DFT results

Within r2SCAN+rVV10, Ce1 H1 N3 Th1 (P3m1) is found to have a ΔEf of -1.40 eV per atom.